Computed values

crystal; symmetry; method; remark; mixing enthalpy with respect to C2/m LiO and C2/m NaO [meV atom⁻¹]
Na3LiO4; Cm; AM05; doubtful: the cell and its end members may not have kept one structure; 38.13
ordered Na₀.₂₅Li₀.₇₅O; Cm, No. 8; PBEsol+D3; doubtful: the cell and its end members may not have kept one structure; 58.83